Calculated properties

According to HSE06 hybrid DFT, rhombohedral In₃Sc₅N₈ (R-3m) has a calculated bandgap energy of 2.2 eV.
At the PET-OMat-S (machine-learned potential) level, trigonal Cd₃Au₂ (P-3m1) (remark: without LO-TO splitting) shows a maximum zone-center phonon frequency (no LO-TO splitting) of 141 cm⁻¹.
At the optB88-vdW level, rhombohedral LaCsTe₂ (R-3m) (remark: without LO-TO splitting) shows a maximum zone-center phonon frequency (no LO-TO splitting) of 141 cm⁻¹.
According to r2SCAN meta-GGA, monoclinic AlWO₄ (C2/m) ((010)-plane biaxial strain: +1%) has a calculated bandgap energy of 1.4 eV.
According to PBEsol+SOC, hexagonal MoCoN₂ (P6₃mc) has a N(E) within ~0.2 eV of EF of 0.638 states/eV per atom, a highest spin moment of any atom of 0.739 μB and a maximum absolute m_orb over all atomic sites of 0.045 μB.
At the r2SCAN+SOC level, orthorhombic WV (Cmmm) shows a calculated bandgap energy of 0.0 eV.
According to r2SCAN meta-GGA, hexagonal Ca₂NI (P6₃/mmc) (at a pressure of 1 GPa) has a volume per atom of 22 Å^3/atom.
According to PET-OMat-S (machine-learned potential), orthorhombic B₄PAsSb₂ (Pmm2) (at a pressure of 3 GPa) has a volume per atom of 15 Å^3/atom.